Computed values

crystal & symmetry & method & result \\
\hline
Ba$_2$InZn & I4/mmm & GGA-PBEsol & C$_{33}$ 40.17 GPa; C$_{44}$ 21.85 GPa; VRH Poisson's ratio 0.236; longitudinal wave velocity of the polycrystalline aggregate 2.940 km s⁻¹; v$_t$ (polycrystal) 1.728 km s⁻¹; Debye temperature (elastic) 175.4 K \\
InLaScZn & P4$_2$/mmc & r²SCAN & C$_{33}$ 66.72 GPa; C$_{44}$ 31.75 GPa; VRH Poisson's ratio 0.333; longitudinal wave velocity of the polycrystalline aggregate 3.755 km s⁻¹; v$_t$ (polycrystal) 1.879 km s⁻¹; Debye temperature (elastic) 213.8 K \\
Bi$_4$Rh & P4/nbm & GGA-PBEsol & C$_{33}$ 81.34 GPa; C$_{44}$ 8.22 GPa; VRH Poisson's ratio 0.374; longitudinal wave velocity of the polycrystalline aggregate 2.845 km s⁻¹; v$_t$ (polycrystal) 1.276 km s⁻¹; Debye temperature (elastic) 143.7 K \\
Cl$_6$TaTl$_2$ & P-3m1 & r²SCAN & C$_{33}$ 24.03 GPa; C$_{44}$ 1.63 GPa; VRH Poisson's ratio 0.342 \\
CuPtZr$_4$ & I422 & GGA-PBEsol & C$_{33}$ 191.8 GPa; C$_{44}$ 35.08 GPa; VRH Poisson's ratio 0.394; longitudinal wave velocity of the polycrystalline aggregate 4.423 km s⁻¹; v$_t$ (polycrystal) 1.849 km s⁻¹; Debye temperature (elastic) 233.2 K \\
PtNi3Ge2 & P4mm & HSE & C$_{33}$ 340.8 GPa; C$_{44}$ 41.40 GPa; VRH Poisson's ratio 0.376 \\
Sc$_3$Sn$_2$Zn$_4$ & P-62m & GGA-PBEsol & C$_{33}$ 141.7 GPa; C$_{44}$ 73.87 GPa; maximum zone-centre phonon frequency ω$_{max}$ of the modelled cell 253.4 cm⁻¹; VRH Poisson's ratio 0.251; longitudinal wave velocity of the polycrystalline aggregate 4.961 km s⁻¹; v$_t$ (polycrystal) 2.860 km s⁻¹ \\
Cu$_2$LaP$_2$ & P-3m1 & GGA-PBEsol & C$_{33}$ 196.6 GPa; C$_{44}$ 26.24 GPa; VRH Poisson's ratio 0.340; longitudinal wave velocity of the polycrystalline aggregate 5.093 km s⁻¹; v$_t$ (polycrystal) 2.509 km s⁻¹; Debye temperature (elastic) 321.3 K \\